Calculated properties

Within N12, a (112̄0)-oriented surface of FeMn (P6̄m2) (7.3 Å film) (remark: doubtful) is found to have a net spin moment of 0.57 μB/atom.
Within MACE-MPA-0 (machine-learned potential), a neutral As antisite on the N site in In₄NP₂As (Pm) (32-atom cell, from the pure elements) is found to have a formation enthalpy of -1.27 eV.
C substituting for N (next to 1 Al) in In3AlN3P (P3m1) (1 in 12) was studied in LDA (remark: doubtful: it includes the strain energy of another functional's geometry), where its energy of substitution equals 2.92 eV.
A (100)-oriented surface of CdBa₂P₂ (Cmc2₁) (4.4 Å film) was studied in PBEsol, where its E_vac − E_CBM equals 1.41 eV.
Within PBEsol, a (112̄0)-oriented surface of MnTiSb (P6₃/mmc) (9.0 Å film) (remark: doubtful) is found to have a work function of 4.23 eV.
Within PBEsol, a neutral Mn-site vacancy in GaMn₂W (Fm3̄m) (32-atom cell, from the pure elements) is found to have a formation enthalpy of 1.42 eV.
Within PBEsol, the (101) surface of Y2NiAl4Si2 (I4/mmm) (8.0 Å film) is found to have a work function of 4.02 eV.
Within r2SCAN, a substitutional Ag impurity at the Pt site (next to 4 Au and 8 Pt) in InAuPt₆ (P4/mmm) (1 in 24) is found to have a density of states within about 0.4 eV of the Fermi energy of 0.803 states/eV per atom.
A substitutional P impurity at the S site in Pd₃S (Cmcm) (6.25% P) was studied in HSE06, where its density of states within about 0.4 eV of the Fermi energy equals 0.315 states/eV per atom.
Within vdW-DF-C09, Ba₂PoMnO₆ (Fm3̄m) (remark: not the ground state) is found to have an electron band mass of 0.32 m_e.
ZnCaO₂ (P3₁21) was studied in PBEsol, where its Hill shear modulus equals 17.05 GPa, its Young's modulus (Voigt–Reuss–Hill average) equals 48.65 GPa, its C11 equals 147.8 GPa, its C12 equals 129.1 GPa and its C13 equals 76.62 GPa.
Within RS-DDH, TlCl (Fm3̄m) is found to have a theoretical largest energy gap near the Fermi level of 3.701 eV and a theoretical HOMO-LUMO gap of 3.701 eV. Experimentally, TlCl (CsCl structure, Pm-3m) has a band gap of 3.25 eV (4.2 K, indirect, X6+ to R6-).
Within PBEsol, a neutral vanadium-site vacancy in MnCrVSi (F4̄3m) (32-atom cell) is found to have a density of states within about 0.4 eV of the Fermi energy of 0.792 states/eV per atom, a spin polarisation near the Fermi level of -33.54 %, a net spin magnetisation per cell of 18.95 Bohr magnetons and a maximum spin magnetic moment on a single atom of 1.723 Bohr magnetons.
Within r2SCAN, a (100)-oriented surface of ZnAgMg₂Ba (I4mm) (9.1 Å film) is found to have a surface energy γ of 0.67 J m⁻².
Within PET-OMAD-S (machine-learned potential), Nb₃Si₅C₈ (P3m1) is found to have a Hill shear modulus of 75.06 GPa, a Young's modulus (Voigt–Reuss–Hill average) of 199.9 GPa, a C11 of 342.3 GPa, a C12 of 89.79 GPa, a C13 of 142.8 GPa and a C33 of 353.8 GPa.
Within r2SCAN, a substitutional Se impurity at the Te site (next to 2 Cd and 2 Hg) in HgCd₃Te₄ (P4̄m2) (25% Se) is found to have an a-axis length of 4.583 Å, a c of 12.85 Å, an average of the 4 shortest interatomic distances from the doping site of 2.709 Å and a volume change per atom of -4.529 %.
Within SCAN, a substitutional Ga impurity at the Ge site (site 2 of 5) in Sn₆Ge₅Si (P3m1) (1 in 15) is found to have a density of states within about 0.4 eV of the Fermi energy of 0.117 states/eV per atom.
A (001)-oriented surface of orthorhombic MnCsO₄ (Pnma) (7.9 Å film) was studied in LDA, where its E_vac − E_CBM equals 4.97 eV.
A substitutional P impurity at the O site (site 4 of 4) in W₂InLiO₈ (C2/c) (1 in 32) was studied in r2SCAN, where its theoretical largest energy gap near the Fermi level equals 1.238 eV and its theoretical HOMO-LUMO gap equals 1.238 eV.
Within r2SCAN+D3(BJ), a sheet of ZrSeTe (P21/m) (2 layers) is found to have an E_vac − E_CBM of 5.09 eV.
Within LDA, InAl5Sb6 (Pm) is found to have a theoretical largest energy gap near the Fermi level of 0.947 eV and a theoretical HOMO-LUMO gap of 0.947 eV.
Within r2SCAN+SOC, a substitutional Ta impurity at the W site in Rh₂WMg (P4/mmm) (1 in 8) is found to have a density of states within about 0.4 eV of the Fermi energy of 0.537 states/eV per atom.
Zn₃MnTe₄ (P4̄2m) was studied in MS1, where its theoretical largest energy gap near the Fermi level equals 1.489 eV and its theoretical HOMO-LUMO gap equals 1.489 eV.
A (100)-oriented surface of GaTi₃N (P4/mbm) (8.5 Å film) was studied in r2SCAN, where its work function equals 2.72 eV.